the reaction Ti(cyclo[CCHCHCHCH])(CH3)2(Cp)* → Ti(CH3)2(Cp)* + cyclo[CCHCHCHCH]* on Si-terminated C49-TiSi2(021) (axes a < c < b) by optB88-vdW//rev-vdW-DF2 (remark: this method puts whole depositions too far uphill) → surface reaction energy ΔE, each adsorbate in its own cell 0.13 eV
dissociation of adsorbed SiH2I2 into SiHI2* and H* on Si-terminated WSi2(112) (tetragonal phase) bearing 4.8 CH3 per nm², 1.24 nm² cell by optB88-vdW//rev-vdW-DF2 (remark: not checked against measurements; the surface itself rearranges; the layer rearranges into a higher form than its reference, and a lower one may exist) → surface reaction energy ΔE, each adsorbate in its own cell -0.18 eV
the reaction BH3* → BH2* + H* on Ru(0001) precovered with 1.3 hfac per nm², 1.59 nm² cell, hfac: hexafluoroacetylacetonate by rev-vdW-DF2 (remark: not checked against measurements) → surface reaction energy ΔE, each adsorbate in its own cell 0.10 eV
hydrogen transfer from adsorbed C2H6 to the Si-terminated HfSi(210) surface (b < c < a setting) to form adsorbed C2H5 by optB88-vdW//rev-vdW-DF2 (remark: not checked against measurements) → surface reaction energy ΔE, each adsorbate in its own cell 0.65 eV
the reaction CH3CH* → CH3* + CH* on Al/Cu-terminated η2-CuAl(001) (axes b < c < a) by rev-vdW-DF2 (remark: not checked against measurements) → surface reaction energy ΔE, each adsorbate in its own cell -0.01 eV
step in which adsorbed CHCHCHCHCHCH and adsorbed O react to give adsorbed CHCHCHCCHCH and adsorbed OH on Rh(100) by r2SCAN+rVV10//rev-vdW-DF2 (remark: not checked against measurements) → surface reaction energy ΔE, each adsorbate in its own cell -0.09 eV
N2O(a) → N2(a) + O(a) on the Ir(111) surface with a preadsorbed oxygen density of 9.7 atoms/nm², 1.03 nm² cell by r2SCAN+rVV10//rev-vdW-DF2 (remark: not checked against measurements; the search may have missed a lower arrangement of the layer) → surface reaction energy ΔE, each adsorbate in its own cell -1.25 eV
AlH(CH3)2Cl* → Al(CH3)2Cl* + H*, Al/Cu-terminated θ-CuAl2(101) by RPBE//rev-vdW-DF2 (remark: this method puts whole depositions too far uphill; a bond is so stretched that an adsorbate may be little more than its pieces) → surface reaction energy ΔE, each adsorbate in its own cell -0.21 eV
the reaction Ni(acac)2* + H* → Ni(acac)* + Hacac* on Ni/Si-terminated NiSi(010) (axes b < a < c), Hacac: acetylacetone (enol), acac: acetylacetonate by r2SCAN+rVV10//rev-vdW-DF2 (remark: this method puts whole depositions too far uphill) → surface reaction energy ΔE, each adsorbate in its own cell -0.65 eV
otherwise H-covered Si(001)-2×1 with unrebonded SB steps, reaction BH2* + H* → BH* + H2(g) (elimination from an adsorbed fragment; the group's H leaves with the other site's H) at two neighbouring atoms of a step's edge (Si-BH2 and Si-H), 4.73 nm² cell by rev-vdW-DF2//r2SCAN+rVV10 (remark: not checked against measurements; other bonds change too; the path's product lies well above the lowest) → reaction energy to the separated products 2.37 eV, reaction energy to the adsorbed products, before desorption 2.31 eV, desorption energy E_des (gaseous product) 0.06 eV
the reaction Al(CH3)3* + RuF5* → Al(CH3)3F* + RuF4* on Al/Ru-terminated RuAl(110) by RPBE//rev-vdW-DF2 (remark: this method puts whole depositions too far uphill; a bond is so stretched that an adsorbate may be little more than its pieces) → surface reaction energy ΔE, each adsorbate in its own cell -0.75 eV
clean Si(001)-2×1 with +1.5% in-plane biaxial strain, reaction In (adatom) + Si (top layer) → In (top layer) + Si (adatom) (an adatom's exchange into the top layer), 2.44 nm² cell by HSE06-D3(BJ)//r2SCAN+rVV10 (remark: not checked against measurements; its electronic state is in doubt) → reaction energy 0.61 eV
ZnF2(110) with one added ZnF2 unit, ligand transfer F* + SiCl4 → Cl* + SiFCl3, which hands Cl to the added Zn atom (originally bonded to 5 F), 1.65 nm² cell by r2SCAN+rVV10 (remark: not checked against measurements; the product has a lower form) → net reaction energy including product desorption, relative to the separated reactants -0.51 eV, desorption energy of the product molecule 0.87 eV
the reaction MoHCp2Cl* + H* → MoCp2Cl* + H2* on Mo(110) by optB88-vdW//rev-vdW-DF2 (remark: this method puts whole depositions too far uphill; an adsorbate's ring lies on the surface, and has nearly left its metal) → surface reaction energy ΔE, each adsorbate in its own cell 0.99 eV
the reaction Ti(CH3)2Cp2* → Ti(CH3)2(Cp)* + (Cp)* on N/Ti-terminated TiN(100) by r2SCAN+rVV10//rev-vdW-DF2 (remark: this method puts whole depositions too far uphill) → surface reaction energy ΔE, each adsorbate in its own cell -1.35 eV
dimerized Si0.5Ge0.5(100)-(2×1) with all dimer atoms singly capped by chlorine, etch step (*Ge)(*Si)(*SiCl)GeCl + H(g) → (*Si)(*SiCl)GeHCl + *Ge• (H• breaking the Ge-Ge back bond), at a site with one Ge that starts bonded to Cl at 2.16, Si at 2.40, Si at 2.47 and Ge at 2.44 Å, whose 2.44 Å bond breaks, 1.22 nm² cell by r2SCAN+rVV10 (remark: not checked against measurements; one random arrangement of the alloy) → product energy minus the sum of the isolated reactant energies -0.89 eV